{"formula": "Sn7CuO8", "sg": "Cm", "xc": "rev-vdW-DF2", "mean distance from the Cu site to its 2 nearest neighbours [Å]": 2.018}